isolated F atom on suspended monolayer h-BN with one B monovacancy, at the transition state for passing through by r²SCAN+rVV10 => highest harmonic wavenumber of the guest with the sheet frozen 716 cm⁻¹, 2nd highest harmonic wavenumber of the guest with the sheet frozen 409 cm⁻¹
O-precovered Ru(0001) (0.25 ML, hcp sites, 2×2), C atom (bonded to 2 H and 2 C; one of 2 alike) of intact adsorbed BuNH2, coverage 0.99 per nm² by RPBE ΔSCF on r²SCAN+rVV10 geometries (remark: not checked against measurements; the hole is probably overscreened in this small cell) => core-level C 1s binding-energy shift (relative to C bonded to 2 H and 2 C in gaseous BuNH2, 1.52 and 1.52 Å from its heavy neighbours, after adding the adsorbate-free surface's work function) -0.54 eV
F adatom on Mo(321) already carrying 23.4 B atoms/nm², 1.11 nm² cell by rev-vdW-DF2 (remark: the surface itself rearranges; the layer rearranges into a lower form than its reference) => Bader charge on the adsorbate (net) -0.83 e, change in work function due to adsorption 0.23 eV, harmonic ν_max of the adsorbate 742 cm⁻¹
free pair of neutral aluminum and tantalum atoms, lowest electronic state found, head-on collision, by centre-of-mass energy by scalar-relativistic PBE0 (remark: not checked against measurements) => r_min(E = 300 eV) 0.778 Å, r_min(E = 1000 eV) 0.550 Å, r_min(E = 3000 eV) 0.3815 Å